ordered Zn0.5Cd0.5Te (P3m1, No. 156)
functional: r²SCAN
lattice constant a: 4.459 Å
c lattice constant: 22.21 Å

InSeO3F (P21/m, No. 11), H incorporated on the O sublattice (2-fold site), site fraction 1/12
functional: r²SCAN
remark: doubtful
computed max. energy gap near EF: 1.573 eV